r2SCAN meta-GGA predicts that a C dangling bond (backed by three Si, a C adatom on the hollow site) near the interface of SiO2 on the polar faces of 4H-SiC (model 3) (0.5 Å into the amorphous SiO2 from interface 1, the Si face, (0001), of 4H-SiC against SiO2, total charge 0, reaction: C• + H2 → C-H + H) (remark: one path at one site in one model; the reactants have a lower arrangement; the same calculation in HSE06 missed its lab check) has an E_a (forward) of 0.08 eV.
r2SCAN meta-GGA gives a Si dangling bond (backed by two Si and one Ge, a model of the Pb1 centre) near the interface of SiO2 on Si0.5Ge0.5(001) strained to Si (1.0 Å into the Si0.5Ge0.5 from interface 1, total charge 0, reaction: Si-H → H in one of that atom's back bonds) (remark: one path at one site in one model; the same calculation in HSE06 missed its lab check) an E_a (forward) of 1.88 eV.
r2SCAN meta-GGA gives a Ge dangling bond (backed by two Si and one Ge) near the interface of SiO2 on relaxed Si0.25Ge0.75(001) (1.4 Å into the Si0.25Ge0.75 from interface 1, total charge 0, reaction: Ge-H → bare Ge + H in a nearby bond) (remark: one path at one site in one model; more than one step, with one saddle converged; the same calculation in HSE06 missed its lab check) an E_a (forward) of 2.15 eV and a reverse reaction barrier of 0.62 eV.